Computed values

At the PBEsol level, AlBP2 [P3m1] (remark: without LO-TO splitting) shows a highest phonon wavenumber at q = 0 (without LO–TO splitting) of 695 cm-1.
According to MACE-MPA-0 (machine-learned potential), TiMo [Pm-3m] has a volume per atom of 16 A^3/atom.